{"formula": "hexagonal Sc3Pt3CuGe2", "sg": "P-62m, No. 189", "xc": "PBEsol", "V/N [Å³ per atom]": 16.3}
{"formula": "cubic Fr2PdH6", "sg": "Fm-3m, No. 225", "xc": "PBEsol", "C44 [GPa]": 5.07, "Poisson's ratio (Voigt–Reuss–Hill average)": 0.327, "longitudinal sound velocity vl (polycrystalline) [km/s]": 1.986, "transverse wave speed cT in a polycrystalline solid [km/s]": 1.007, "elastic-constant Debye temperature TD [K]": 122.9}
{"formula": "Ti4CrGe3", "sg": "I4/mcm", "case": "(101) surface, 11.0 Å film", "xc": "PBEsol", "remark": "doubtful", "WF [eV]": 4.00}
{"formula": "MoReS3Se", "sg": "Cm", "case": "sheet, 3 layers", "xc": "optPBE-vdW", "electronic DOS in a window of about ±0.2 eV centered on the Fermi energy [states/eV per atom]": 0.506}
{"formula": "Cs3KS2", "sg": "P-4m2", "case": "Sr substituting for Cs (site 2 of 3), 1 in 12", "xc": "r2SCAN", "cell parameter a [Å]": 5.675, "unit-cell parameter c [Å]": 8.021, "average distance from the impurity site to the 4 nearest atoms [Å]": 3.053, "per-atom volume change ΔV/V0 [%]": 0.715}
{"formula": "TiGeTe4", "sg": "Cmc21", "xc": "rVV10", "formation energy [eV per atom]": -0.33}
{"formula": "orthorhombic Sr2Pd3GaGe4", "sg": "C222, No. 21", "case": "strontium-site calcium, 1 in 6", "xc": "PBEsol", "electronic DOS in a window of about ±0.4 eV centered on the Fermi energy [states/eV per atom]": 0.422}
{"formula": "Ti2VCN2", "sg": "I4mm", "case": "O substituting for C, 1 in 5", "xc": "HSE06", "electronic DOS in a window of about ±0.4 eV centered on the Fermi energy [states/eV per atom]": 0.193, "spin polarization near the Fermi level [%]": -23.17, "net magnetic moment of the simulation cell (spin only) [μB]": 8.465, "maximum local spin moment [μB]": 1.623}